DFT results

According to r²SCAN, Bi2O2Te (I4/mmm) (+2.4% biaxial strain in the (100) plane, other dimensions held) has a mean nearest-neighbor separation of 2.584 Å, a shortest O nearest-neighbour distance of 2.352 Å and a longest O bond length in the first coordination shell of 2.377 Å.
According to r²SCAN, WPd2Pt (I4/mmm) (+4.5% biaxial strain in the (001) plane, other dimensions held) has a mean nearest-neighbor separation of 2.837 Å, a shortest Pt nearest-neighbour distance of 2.837 Å and a longest Pt bond length in the first coordination shell of 2.858 Å.
At the r²SCAN level, C2 Sn2 Ti1 Zr3 (P3m1) (uniaxial ε_[11-20] = +3.6%, ε⊥ = 0) shows a mean nearest-neighbor separation of 2.458 Å, a shortest Ti nearest-neighbour distance of 2.178 Å and a longest Ti bond length in the first coordination shell of 2.238 Å.
According to r²SCAN, A15 Nb3Si (uniaxial ε_[001] = +2.4%, ε⊥ = 0) has a mean nearest-neighbor separation of 2.612 Å, a shortest Si nearest-neighbour distance of 2.862 Å and a longest Si bond length in the first coordination shell of 2.890 Å.